orthorhombic MgHg4STe4 (Imm2), -3% uniaxial deformation along [001], cell otherwise fixed | N12 (remark: without LO-TO splitting) | highest Γ-point phonon frequency: 315 cm-1